DFT results

[PBEsol] Be4 K1 Li2 Na1 P3 Sb1 in #8 (remark: doubtful): static dielectric constant = 13.0
[r2SCAN] Cd1 N2 Si1 in #122, under an applied pressure of 15 GPa: static dielectric constant = 9.8
[PBEsol] orthorhombic lanthanum scandate, -1.2% axial strain in the [010] direction: static dielectric constant = 30.6; vs expt.: unstrained LaScO3 (Pnma): static permittivity = 30 (298 K)
[r2SCAN] Mg4 S2 Se3 Zn1 in #44, (001)-plane biaxial strain: +1.5%, cell clamped out of plane: static dielectric constant = 7.3
[PBEsol] TeSO6 in R-3, on the lattice of TeSeO6 (remark: doubtful): static dielectric constant = 36.9
[r2SCAN] Cd2 Cs2 Li2 S1 Se3 in #5: static dielectric constant = 9.8
[BLYP] GaPbIO6 in P312: static dielectric constant = 18.9
[r2SCAN] Ag2Al2STeSe2 in C2, +1% biaxial strain in the (001) plane, other dimensions held: static dielectric constant = 8.9
[PBEsol] Hf2 K1 N3 in #164: static dielectric constant = 31.3
[PBEsol] Br6 Rb3 Y1 in #148, constrained to the Rb3ScBr6 lattice: static dielectric constant = 6.3
[PBEsol] O4 Sc1 Y1 in #8: static dielectric constant = 13.3
[PBEsol] Ag2 La2 S3 Se3 Sr2 in #8 (remark: doubtful): static dielectric constant = 16.9
[PBEsol] Cd1 O8 Si2 Zn3 in #166: static dielectric constant = 13.1
[r2SCAN] Mg5 S4 Te1 in #119, (001)-plane biaxial strain: +2%, cell clamped out of plane: static dielectric constant = 7.0
[r2SCAN] strontium peroxide in #63, -3% axial strain in the [100] direction: static dielectric constant = 6.5
[PBEsol] wurtzite BP in P63mc (remark: doubtful): static dielectric constant = 9.4; vs expt.: BP (phase not stated): static permittivity = 11 (zero frequency)
[LDA] Cs2 Na2 Se1 Te1 in #99: static dielectric constant = 8.7
[PBEsol] Cd3 Pb1 S3 Se1 in #8: static dielectric constant = 11.5
[r2SCAN] antifluorite lithia, +1.5% axial strain in the [001] direction: static dielectric constant = 7.1; vs expt.: unstrained Li2O (Fm-3m): static permittivity = 8.8 (polycrystal, 298 K)
[PBEsol] Ba2 Bi1 La1 O6 in #148: static dielectric constant = 29.3
[PBEsol] Br4 Rb2 Te1 in #139: static dielectric constant = 7.0
[PBEsol] CrVO4-type indium vanadate, -0.75% equibiaxial strain in (100): static dielectric constant = 9.3
[r2SCAN] ZnAl2O4 spinel in Fd-3m, -0.75% uniaxial strain along [111]: static dielectric constant = 8.5; vs expt.: unstrained ZnAl2O4 (spinel, Fd-3m): static permittivity = 8.5 (ceramic, at microwave frequency)
[PBEsol] Na4 P2 Zn1 in #166 (remark: doubtful): static dielectric constant = 9.5
[PBEsol] Al1 In2 N5 Y2 in #166, shear strain of +4.5% between the [0001] and [11-20] directions: static dielectric constant = 40.5
[PBEsol] Cs3Cd2Cl7 in I4/mmm: static dielectric constant = 9.4
[PBEsol] Mg2 O4 Zr1 in #12: static dielectric constant = 15.1
[PBEsol] delafossite LaCuO2 in R-3m: static dielectric constant = 12.5
[r2SCAN] KLuO2 in R-3m: static dielectric constant = 13.3
[r2SCAN] Cu3 Rb1 S1 Se1 in #156, constrained to the CsCu3SSe lattice: static dielectric constant = 7.4
[PBEsol] Cs2 La2 S1 Se3 in #156: static dielectric constant = 12.7
[r2SCAN] Ge1 Rb2 Se4 Zn1 in #121, -3% equibiaxial strain in (100): static dielectric constant = 7.8